Calculated properties

## Pd in place of one Ti atom 4.2 Å below the Si-terminated C49-TiSi2(021) surface, axes a < c < b
rev-vdW-DF2 results
remark: the real surface would probably be partly covered by its own adatoms
vertical offset of Pd above the highest atoms of the clean substrate: -4.50 angstrom
deviation of the palladium atom from the regular lattice position: 0.34 angstrom
shortest Pd–Si distance: 2.45 angstrom
Bader charge on Pd: -0.65 e
maximum host-atom displacement: 0.13 angstrom

## Pd_Si in NbSi2(10-12) (Si-terminated, top-plane site)
rev-vdW-DF2 results
remark: metastable, as the impurity lies lower away from the site
vertical offset of Pd above the highest atoms of the clean substrate: 0.27 angstrom
deviation of the palladium atom from the regular lattice position: 0.29 angstrom
shortest Pd–Si distance: 2.69 angstrom
shortest Pd–Nb distance: 2.72 angstrom
Bader charge on Pd: -0.56 e
maximum host-atom displacement: 0.10 angstrom